Simulation summary

compound	symmetry	method	average volume per atom [Å³ per atom]
CaPbSe₂	R3̄m, #166	PBEsol	27